{"compound": "zinc-blende CdTe", "space_group": "F-43m", "system": "Ru on Cd's site, charge +2, atom: Cd with 4 Te at 2.81 to 2.97 Å, 4.6 Å from the defect", "method": "PBEsol ΔSCF on r²SCAN geometries", "remark": "such values missed their lab check, which had only other elements", "core-level Cd 3d binding-energy shift (relative to the perfect crystal) [eV]": 0.42}